DFT results

carbon (space group Fd-3m), struck C lattice atom, bonded to 4 C, 184-atom cell at 0 K, kicked along [0.69 1 -0.38], 54° from pointing at a bonded neighbour, on a line that passes 0.8 Å from the C atom 4.3 Å ahead by r²SCAN molecular dynamics → max. KE of any other atom (E<sub>PKA</sub> = 42.8 eV) 7.1 eV, max. KE of any other atom (E<sub>PKA</sub> = 46.9 eV) 8.6 eV, max. KE of any other atom (E<sub>PKA</sub> = 51.4 eV) 10.1 eV
aluminium nitride (space group P6<sub>3</sub>mc), struck N lattice atom, wurtzite structure, bonded to 4 Al, 192-atom cell at 0 K, kicked along [0.19 0.81 -1 0.17], 14° from pointing at a bonded neighbour, on a line that passes 0.4 Å from the Al atom 1.8 Å ahead by r²SCAN molecular dynamics → max. KE of any other atom (E<sub>PKA</sub> = 35.7 eV) 19.4 eV, max. KE of any other atom (E<sub>PKA</sub> = 42.8 eV) 23.6 eV, max. KE of any other atom (E<sub>PKA</sub> = 51.4 eV) 28.4 eV, max. KE of any other atom (E<sub>PKA</sub> = 56.3 eV) 31.2 eV, max. KE of any other atom (E<sub>PKA</sub> = 61.6 eV) 34.0 eV
SiC (space group F-43m), recoiling C atom, bonded to 4 Si, 184-atom cell at 0 K, kicked along [-0.08 -1 -0.75], 33° from pointing at a bonded neighbour, on a line that passes 0.5 Å from the C atom 3.0 Å ahead by r²SCAN molecular dynamics → max. KE of any other atom (E<sub>PKA</sub> = 29.7 eV) 4.7 eV, max. KE of any other atom (E<sub>PKA</sub> = 32.6 eV) 5.0 eV, max. KE of any other atom (E<sub>PKA</sub> = 35.7 eV) 5.7 eV
Si3N4, recoiling N atom, β-Si3N4 structure, on a threefold axis, bonded to 3 Si, 182-atom cell at 0 K, kicked along [0.03 -0.27 0.24 1], 41° from pointing at a bonded neighbour, on a line that passes 0.9 Å from the N atom 2.7 Å ahead by r²SCAN molecular dynamics → max. KE of any other atom (E<sub>PKA</sub> = 11.9 eV) 1.5 eV, max. KE of any other atom (E<sub>PKA</sub> = 14.3 eV) 2.9 eV, max. KE of any other atom (E<sub>PKA</sub> = 15.7 eV) 1.9 eV, max. KE of any other atom (E<sub>PKA</sub> = 17.2 eV) 2.0 eV
aluminium oxide, struck Al lattice atom, corundum structure, bonded to 6 O, 190-atom cell at 0 K, kicked about 3° off [0001], 46° from pointing at a bonded neighbour, on a line that passes 0.1 Å from the Al atom 2.6 Å ahead by r²SCAN molecular dynamics → max. KE of any other atom (E<sub>PKA</sub> = 27.1 eV) 14.2 eV, max. KE of any other atom (E<sub>PKA</sub> = 29.7 eV) 16.5 eV, max. KE of any other atom (E<sub>PKA</sub> = 35.7 eV) 22.0 eV, max. KE of any other atom (E<sub>PKA</sub> = 42.8 eV) 28.7 eV, max. KE of any other atom (E<sub>PKA</sub> = 46.9 eV) 32.6 eV, max. KE of any other atom (E<sub>PKA</sub> = 51.4 eV) 36.8 eV
ordered Si<sub>0.5</sub>Ge<sub>0.5</sub> (space group F-43m), struck Si lattice atom, bonded to 4 Ge, 144-atom cell at 0 K, kicked about 3° off [-1-1-1], 68° from pointing at a bonded neighbour, on a line that passes 2.1 Å from the Ge atom 4.1 Å ahead by r²SCAN molecular dynamics → max. KE of any other atom (E<sub>PKA</sub> = 6.91 eV) 3.0 eV, max. KE of any other atom (E<sub>PKA</sub> = 8.29 eV) 2.7 eV, max. KE of any other atom (E<sub>PKA</sub> = 9.09 eV) 2.3 eV, max. KE of any other atom (E<sub>PKA</sub> = 9.95 eV) 0.2 eV
MgO (space group Fm-3m), recoiling Mg atom, bonded to 6 O, 184-atom cell at 0 K, kicked about 3° off [211], 37° from pointing at a bonded neighbour, on a line that passes 1.1 Å from the O atom 3.5 Å ahead by r²SCAN molecular dynamics → max. KE of any other atom (E<sub>PKA</sub> = 11.9 eV) 1.5 eV, max. KE of any other atom (E<sub>PKA</sub> = 14.3 eV) 1.8 eV, max. KE of any other atom (E<sub>PKA</sub> = 17.2 eV) 2.1 eV, max. KE of any other atom (E<sub>PKA</sub> = 20.6 eV) 2.5 eV, max. KE of any other atom (E<sub>PKA</sub> = 24.8 eV) 4.4 eV, max. KE of any other atom (E<sub>PKA</sub> = 29.7 eV) 7.1 eV
elemental silicon (space group Fd-3m), struck Si lattice atom, bonded to 4 Si, 144-atom cell at 0 K, kicked along [-0.17 -0.23 1], 39° from pointing at a bonded neighbour, on a line that passes 1.5 Å from the Si atom 1.8 Å ahead by r²SCAN molecular dynamics → max. KE of any other atom (E<sub>PKA</sub> = 6.91 eV) 1.9 eV, max. KE of any other atom (E<sub>PKA</sub> = 9.95 eV) 2.3 eV, max. KE of any other atom (E<sub>PKA</sub> = 11.9 eV) 2.5 eV, max. KE of any other atom (E<sub>PKA</sub> = 14.3 eV) 2.8 eV, max. KE of any other atom (E<sub>PKA</sub> = 17.2 eV) 3.1 eV, max. KE of any other atom (E<sub>PKA</sub> = 18.8 eV) 3.3 eV